When CoFe in R3̄m, rhombohedral is calculated with PW91, the magnetic moment is 2.06 μ_B/atom. As measured, CoFe (Pm-3m) has a saturation moment per atom of 2.4 μB (nearly complete atomic order). When Mo6PbSn in Pm-3 is calculated with SCAN, the N(E) within ~0.2 eV of E_F is 0.604 states/eV per atom. When K₂Na₂OI₂ in I4/mmm, tetragonal (+2.4% biaxial strain in the (001) plane) is calculated with HSE06@PBE, the calculated lowest direct band-gap energy E_dir is 2.977 eV. When NbMoS₄ in P6̄m2, hexagonal (-0.5% uniaxial strain along [11-20]) is calculated with PBE+D3(BJ), the mean atomic volume is 17.9 A^3/atom. When ScGa2AlO6 in R-3 (R-3 order with 100% unlike pairs) is calculated with LDA (remark: doubtful), the reciprocal of the direction-averaged inverse hole effective mass is 1.951 m0. We ran PBE on CdSiSb₂ in P4/mmm, tetragonal (remark: doubtful) and found that its ⟨v_F⟩ is 8.930 10⁵ m/s. We ran LDA on cubic LaAlO₃ (+0.8% biaxial strain in the (001) plane) and found that its electron effective mass is 0.50 m0. When L21 Co₂MnSi is calculated with AM05, the calculated energy gap is 0.00 eV. As measured, it has a band gap of 0 eV (full-Heusler, metallic, no gap). We ran PBE on SnGe₃SeSTe₂ in Pm, monoclinic and found that its ΔH_f is -0.19 eV atom⁻¹. We ran HSE06@PBE on MgZn₂HgSe₄ in Pmm2, orthorhombic (+0.5% biaxial strain in the (001) plane) and found that its calculated lowest direct band-gap energy E_dir is 1.530 eV. When AuCuIn in F4̄3m, cubic (on the lattice of AuAgIn) is calculated with PBEsol, the N(E) within ~0.2 eV of E_F is 0.428 states/eV per atom, the Drude ħω_p (rms average over x, y and z) is 7.664 eV and the direction-averaged ρλ is 9.215 10⁻¹⁶ Ω m². We ran LDA on LiGaO₂ in P4/mmm, tetragonal (+1.6% uniaxial strain along [001], other dimensions held) and found that its average nearest-neighbor distance ⟨d_NN⟩ is 1.915 Å, its shortest bond length from Li to its first coordination sphere is 1.915 Å and its distance from lithium to the furthest atom in its first coordination sphere is 2.058 Å.